| compound | symmetry | system | functional | remark | result |
|---|---|---|---|---|---|
| LiMoOsAl | F-43m | -2.4% biaxial strain in the (001) plane | r²SCAN | - | crystal density 9.853 g/cc; average distance from each atom to its closest neighbor 2.599 Å; shortest Li–X distance (X in the first shell) 2.599 Å; longest center-to-vertex distance in the Li coordination polyhedron 2.599 Å; strain perpendicular to the (001) plane 2.866 % |
| Se5S3 | P1 | - | r²SCAN+D3(BJ) | - | m_e* 0.68 m0 |
| BaMg2Sb2O8 | R-3 | constrained to the BaMg2As2O8 lattice | DD-RSH-CAM+SOC | - | calculated band gap 5.9 eV |
| CsYHgF6 | P312 | +2% uniaxial strain along [0001], other dimensions held | PBEsol | without LO-TO splitting | ω_max(Γ) 438 cm-1 |
| AuGaSe2 | P42/m | - | PBEsol | - | C13 5.98 GPa; C33 50.74 GPa; C44 3.66 GPa; Voigt-Reuss-Hill Poisson ratio ν_VRH 0.251; polycrystalline longitudinal elastic wave velocity v_l 1.660 km s⁻¹; transverse sound velocity v_t of the polycrystalline aggregate 0.958 km s⁻¹ |
| Ba2BiSbO6 | C2/m | +3% uniaxial deformation along [100], cell otherwise fixed | rVV10 | - | energy difference ΔE with respect to the unstrained lattice 8.435 meV/atom; uniaxial stress (tension positive) 5.557 GPa |
| Pb4Cd2Se5Te | P-3m1 | - | PBEsol | - | calculated direct band gap 0.302 eV |
| LiCuSc2Se4 | I-42m | - | PET-OMat-S (machine-learned potential) | - | frequency of the lowest Γ-point optical mode (negative values denote imaginary frequencies) 58.31 cm-1 |
| KNaS | P6_3/mmc | - | LDA | doubtful: it relaxed to a cell whose proportions differ from the given one's by over 8% | C13 18.50 GPa; C33 19.22 GPa; C44 23.05 GPa; Voigt-Reuss-Hill Poisson ratio ν_VRH 0.221; polycrystalline longitudinal elastic wave velocity v_l 4.667 km s⁻¹; transverse sound velocity v_t of the polycrystalline aggregate 2.795 km s⁻¹ |
| TiMo2RuN2 | Imm2 | - | HSE06 | - | calculated band gap 0.0 eV |
| Cs3KPb4O6 | R3 | - | PBEsol | - | average high-frequency dielectric constant 4.828; direction-averaged n(0) 2.197; extraordinary minus ordinary refractive index 0.008 |
| Zn3SiAl | P63mc | - | r²SCAN | - | cell volume per atom 15 Å³/atom |
| macedonite (lead titanate) | - | shear strain of +2.25% between the [001] and [100] directions | rMS-RPBEl | - | energy difference ΔE with respect to the unstrained lattice 0.773 meV/atom; tangential stress 0.789 GPa |
| Cd2ZnSSe2 | Imm2 | - | r²SCAN | - | cell volume per atom 25 Å³/atom |
| Ti4SiC2S | P-6m2 | - | rSCAN | - | cell volume per atom 13 Å³/atom |
| CaMgSe2 | R-3m | - | PBEsol | - | static relative permittivity 14 |